Simulation summary

Compound	Symmetry	Theory	Remark	one-third of the trace of the high-frequency dielectric tensor	Static refractive index n(0) averaged over directions
Ti₄CoIr₃Sb₄	P4̄3m, No. 215	PBEsol	doubtful	18.59	4.312